{"formula": "Pb6S4SeTe", "sg": "Cm, #8", "case": "neutral Te_S (site 2 of 4), 36-atom cell, from the pure elements", "xc": "mBEEF", "remark": "doubtful: it includes the strain energy of another functional's geometry", "E_form [eV]": 0.61}
{"formula": "Hf2Cu3Ga", "sg": "Fmmm", "case": "neutral Hf vacancy (next to 8 Cu, 4 Ga and 2 Hf), 36-atom cell, from the pure elements", "xc": "r²SCAN+SOC", "remark": "doubtful: it includes the strain energy of another functional's geometry", "E_form [eV]": 2.58}
{"formula": "Cs2CaSe2", "sg": "C2/c", "case": "neutral O interstitial, 30-atom cell, from the pure elements", "xc": "r2SCAN meta-GGA", "remark": "doubtful: it includes the strain energy of another functional's geometry", "E_form [eV]": -1.39}
{"formula": "Pb3TiSn2O9", "sg": "P3m1, #156", "case": "neutral V_Pb (site 1 of 3), 30-atom cell, from the pure elements", "xc": "MS1", "remark": "doubtful: it includes the strain energy of another functional's geometry", "E_form [eV]": 4.78}
{"formula": "Ge4SSe3", "sg": "Pc", "case": "neutral Ge vacancy (site 2 of 4), 32-atom cell, from the pure elements", "xc": "PET-OMat-S (machine-learned potential)", "remark": "doubtful: it includes the strain energy of another functional's geometry", "E_form [eV]": 1.10}
{"formula": "Cd7S6Se", "sg": "R3m, #160", "case": "neutral H_i, 42-atom cell, from the pure elements", "xc": "PET-MAD-S 1.6+D3(BJ) (machine-learned potential)", "E_form [eV]": 1.08}
{"formula": "In2GaAl3P6", "sg": "Pm", "case": "neutral In interstitial, 24-atom cell, from the pure elements", "xc": "DFT (PBEsol)", "E_form [eV]": 3.45}
{"formula": "Zr2PdZn2", "sg": "P4/mbm, #127", "case": "neutral H_i, 30-atom cell, from the pure elements", "xc": "PET-OMAD-S (machine-learned potential)", "E_form [eV]": -0.76}